Within DFT-r2SCAN, YPd<sub>5</sub>Al<sub>4</sub> (P4/mmm) (in the ScPd<sub>5</sub>Al<sub>4</sub> lattice) is found to have a mean distance to the nearest neighbour of 2.636 Å and a mean distance from the Y site to its 14 nearest neighbours of 3.094 Å.
Within rSCAN, Ta<sub>2</sub>Cr<sub>3</sub>C<sub>2</sub>N<sub>3</sub> (P3m1) (ε<sub>biax</sub> = -0.75% in the (0001) plane) is found to have a density of states within about 0.2 eV of the Fermi level of 0.234 states/eV per atom.
Within DFT-r2SCAN, TiTa<sub>2</sub>NiAl<sub>8</sub> (Pmm2) is found to have a density of states within about 0.4 eV of the Fermi level of 0.450 states/eV per atom.
Within PET-OMat-S (machine-learned potential), TiAl<sub>8</sub> (I4/mmm) is found to have a bulk modulus of 89 GPa.